First-principles data

[transition-state theory on r²SCAN+rVV10 (no better than guessing on published processes)] bare cubic TaN(100), distorted versus methylated amorphous SiO2 (a model of SiOCH), with 2.8 Si-CH3 and 1.4 OH per nm², initial uptake of tricarbonyl(2,3-dimethylbutadiene)ruthenium with no inhibitor, P_prec = 10 Pa (remark: this method missed its lab check on sticking probabilities; first steps on ideal surfaces, not a film's selectivity; one patch of a glass that a learned potential made; the slab may have a lower form; this approach missed its lab check on selectivity; uptake on SiOCH may be too low; uptake on TaN(100) may be too high): log10 of the uptake rate on TaN(100) over that on SiOCH (150 °C) = 13.3